First-principles data

DD-PBE0 on HSE06 geometries run on wurtzite AlN in P63mc, vanadium (V, which isn't a vacancy) on Al's site, charge 0, spin 1, about C3v symmetry, nucleus: Al with 4 N at 1.88 to 1.90 Å, 3.13 Å from the atom with the most spin, mean of 6 alike (remark: the isotropic part lacks core polarization) finished: isotropic ²⁷Al HFCC = 7.66 MHz, b(²⁷Al) = (A∥ − A_iso)/2 = 0.83 MHz